Crystal & Case & Functional & Remark & ¹⁷O C_Q [MHz] & EFG asymmetry parameter η \\
\hline
amorphous In-Ga-O with In:Ga = 1:1 & O atom (neighbours Ga at 1.84 Å (which has 4 O), In at 2.08 Å (5 O), In at 2.14 Å (5 O); 3.66 Å from the defect) at an O vacancy (charge +2; the missing O was bonded to 1 In and 2 Ga; nearest metals Ga at 1.7 Å, Ga at 1.8 Å, In at 2.1 Å, Ga at 2.9 Å and Ga at 3.2 Å) & r²SCAN & such values missed their lab check; a learned potential made the glass; includes a lasting rearrangement of the glass & 5.80 & 0.34 \\